We ran PBEsol on HSE06 geometries on a complex of a fluorine dopant on an oxygen site and an aluminum dopant on a lanthanum site in hexagonal lanthanum oxide (charge 0, spin 1/2, on the O site with 6 La at a mean 2.73 Å, about C1 symmetry, nucleus: La with 6 O at 2.34 to 2.94 Å and 1 F at 2.72 Å, with the most spin) (remark: the cell is far too small for this state; the isotropic part lacks core polarization) and found that its isotropic ¹³⁹La hyperfine coupling a is 56.6 MHz and its axial ¹³⁹La hyperfine coupling b (A∥ = a + 2b) is 9.58 MHz.